{"formula": "FeRh₄AuGa₂", "sg": "P4/mmm", "case": "ε_biax = -3% in the (001) plane", "xc": "DFT (LDA)", "energy relative to the unstrained cell [meV/atom]": 13.27, "mean in-plane stress, positive in tension [GPa]": -5.816}
{"formula": "Ta₂WFe", "sg": "P4/mmm", "case": "ferromagnetic (001) sheets with alternating magnetization", "xc": "HISS", "density of states within about 0.4 eV of the Fermi level [states/eV per atom]": 0.532, "largest spin moment on one atom [μB]": 2.442}
{"formula": "Ta4W3Ru", "sg": "Fmmm", "xc": "DFT (r2SCAN)", "formation energy [eV/atom]": -0.22}
{"formula": "Co₇Fe", "sg": "Imm2", "xc": "DFT-PBEsol", "density [g/cm³]": 9.284, "mean distance to the nearest neighbour [Å]": 2.438, "lattice constant a [Å]": 2.462, "lattice constant b [Å]": 16.01, "lattice constant c [Å]": 4.250, "mean distance from the Fe site to its 12 nearest neighbours [Å]": 2.466}
{"formula": "MnCo", "sg": "Pm-3m", "xc": "DFT-PBEsol", "density of states within about 0.2 eV of the Fermi level [states/eV per atom]": 0.900, "mean Fermi velocity [10⁵ m/s]": 3.222, "spin polarisation near the Fermi level [%]": 81.13, "largest spin moment on one atom [μB]": 2.732, "magnetocrystalline anisotropy (positive for an easy axis) [meV/atom]": 0.000, "magnetocrystalline anisotropy per volume (positive for an easy axis) [MJ/m³]": 0.000}
{"formula": "Au₄CuBi₄", "sg": "I4̄2m", "case": "under 4 GPa pressure", "xc": "hybrid DFT (HSE06)", "computed band gap [eV]": 0.00}
{"formula": "C2H6Zn", "sg": "P21/c", "case": "at 6 GPa", "xc": "GW (G0W0@r2SCAN)", "computed smallest direct gap [eV]": 6.433}
{"formula": "In₃GaAs₂Sb₂", "sg": "Amm2", "case": "(010) plane strained biaxially by +2%, remaining dimensions unchanged", "xc": "N12", "energy relative to the unstrained cell [meV/atom]": 7.811, "mean in-plane stress, positive in tension [GPa]": 2.066}